* melt-quenched amorphous InGaZnO₄ (quench rate 3 K/ps), undefected: LAK ΔSCF on r²SCAN geometries (remark: such values missed their lab check; a learned potential made the glass) change in the mean binding-energy difference O 1s minus Ga 2p relative to crystalline β-Ga₂O₃, mean over 8 quenched samples -0.23 eV, change in the mean binding-energy difference O 1s minus Ga 2p relative to crystalline β-Ga₂O₃, lowest of 8 quenched samples -0.29 eV, sample-minus-crystalline β-Ga₂O₃ shift in the mean O 1s − Ga 2p binding-energy difference, max over 8 quenched samples -0.13 eV, 1σ spread of the change in the mean binding energy difference (O 1s − Ga 2p) across 8 quenched samples 0.05 eV, Δ⟨BE(O 1s) − BE(In 3d)⟩ vs crystalline In₂O₃, mean of 8 quenched samples 0.14 eV, lowest shift among 8 quenched samples in the mean O 1s minus In 3d binding-energy difference, referenced to crystalline In₂O₃ -0.01 eV
* amorphous oxide of Ga and Zn in the atomic ratio 1:1, defect-free, melt-quenched sample 7: HSE06 ΔSCF on r²SCAN geometries (remark: such values missed their lab check; a learned potential made the glass) change in the average O 1s − Ga 2p binding energy difference relative to crystalline β-Ga₂O₃ -0.14 eV, mean O 1s − Zn 2p core-level binding energy difference minus that of crystalline ZnO -0.27 eV